Simulation summary

compound, space group, functional, E_f [eV per atom]
Cs3La2NpSe6, C2/m, r²SCAN+rVV10, -2.00